Calculations on Rb2RhH5 [P42nm] with HSE06 hybrid DFT yield a calculated band gap of 3.17 eV. With GW (G₀W₀@r²SCAN), we obtain for double perovskite Ba2LuNbO6 a calculated band gap of 4.87 eV. Calculations on ordered RbI1.5Br1.5 [Pmn2_1] (start: HSE06) with G₀W₀@HSE06 with spin-orbit coupling yield a calculated band gap of 3.95 eV. Calculations on NiPdCu2 [P4/mmm] with r2SCAN meta-GGA yield a calculated band gap of 0.00 eV. Calculations on Cs2FeO(PO4) [Ama2] with r²SCAN+U yield a calculated band gap of 3.31 eV. With HSE06 hybrid DFT, we obtain for RbHoSe2 [R-3m] (remark: 4f levels left out) a calculated band gap of 2.70 eV. Calculations on Ba4Co3O7 [I-43m] with r²SCAN+U yield a calculated band gap of 1.87 eV. Calculations on CsKNaSb [P-3m1] with HSEsol yield a calculated band gap of 1.02 eV.